DFT results

formula, system, theory, remark, log10(rate on Mo(110) / rate on hydroxylated SiC) at 250 °C, log10(rate on Mo(110) / rate on hydroxylated SiC) at 400 °C, log10(rate on Mo(110) / rate on hydroxylated SiC) at 550 °C
"bare Mo(110) versus 4H-SiC(0001), with one OH on each top Si atom", "initial uptake of MoCl5 after the inhibitor aniline (100 Pa; a layer with a one-molecule gap in each cell wherever it stays), precursor at 10 Pa", transition-state theory on optB88-vdW//r2SCAN+rVV10 (no better than guessing on published processes), "r2SCAN+rVV10 missed its lab check on sticking probabilities; first steps on ideal surfaces, not a film's selectivity; this approach missed its lab check on selectivity; uptake on Mo(110) may be too high; uptake on hydroxylated SiC may be too high", 7.3, 7.1, 6.9